Calculations on MgTlF3 [Pm-3m] with GGA-PBEsol yield a mean atomic volume of 14 Å³ per atom.

Calculations on NaSr$_2$LaSe$_4$ [P2/m] (under biaxial strain of -1.5% in the (001) plane) with PET-OMAD-S (machine-learned potential) yield a mean atomic volume of 28 Å³ per atom.